According to optB88-vdW//rev-vdW-DF2, the reaction CH3NC(CH3)(O)NCH3* + O* → CH3NC(CH3)(O)NCH2* + OH* on Co(0001) (remark: not checked against measurements) has a ΔE_rxn (species adsorbed separately) of 0.27 eV. According to optB88-vdW//rev-vdW-DF2, the reaction MoO(NH2)Cl4* → MoO(HCl)(NH)Cl3* on Mo/N-terminated β-Mo2N(001) (remark: this method puts whole depositions too far uphill) has a ΔE_rxn (species adsorbed separately) of 1.05 eV. According to rev-vdW-DF2 on r2SCAN+rVV10 geometries, the reaction Si-O + HF → Si-F + H-O of one molecule with one Si-O bond in low-k organosilicate glass (SiCOH) with a 1:3 CH3:Si ratio (Si30C10O55H30 supercell) (r(Si–O) = 1.63 Å, θ(Si–O–Si) = 151°, one bond selected for low E_product, attacked Si CN = 3 (O) + 1 (C), leaving O CN = 2 (Si)) (remark: the same calculation in r2SCAN+rVV10 missed its lab check on reaction energies; the glass is a bond-switching model) has a reaction energy ΔE referenced to the isolated molecule and the bare glass, negative if favorable of -0.89 eV. At the r2SCAN+rVV10//rev-vdW-DF2 level, the reaction Rh(Cp)* + H* → Rh* + CpH* on Rh(111) (remark: this method puts whole depositions too far uphill; the slab's lower magnetic state isn't used) shows a ΔE_rxn (species adsorbed separately) of 0.74 eV. At the RPBE//rev-vdW-DF2 level, dissociation of adsorbed Ti(CH3) into Ti(CH2)* and H* on Al-terminated Al3Ti(110) (remark: this method puts whole depositions too far uphill; the program warned about an electronic state) shows a ΔE_rxn (species adsorbed separately) of 0.35 eV. At the RPBE//rev-vdW-DF2 level, the reaction AlCpI2* → AlI2* + (Cp)* on Al/Co-terminated CoAl(110) (remark: this method puts whole depositions too far uphill; a bond is so stretched that an adsorbate may be little more than its pieces; close to its periodic image, so may depend on the cell's size) shows a ΔE_rxn (species adsorbed separately) of 0.13 eV. According to rev-vdW-DF2, dissociation of adsorbed MoOI2 into MoOI* and I* on Si-terminated Mo3Si(110) (remark: this method puts whole depositions too far uphill) has a ΔE_rxn (species adsorbed separately) of 0.27 eV. At the optB88-vdW//r2SCAN+rVV10 level, the reaction N-H* + Hf(OtBu)4 → N-Hf(OtBu)3* + tBuOH (Hf(OtBu)4 = tetrakis(tert-butoxo)hafnium) on AlN(0001) surface terminated by NH2 on three quarters of the top Al and by NH3 on the remaining quarter (supercell area of 1.00 nm²) (remark: not checked against measurements; the polar slab has an unscreened field) shows a reaction energy with the products still adsorbed, referenced to the separated reactants of -0.34 eV, an energy of the separated products relative to the separated reactants of 0.07 eV, an annealed-surface reaction energy, separated reactants to separated products of -1.35 eV and a by-product desorption energy of 0.41 eV.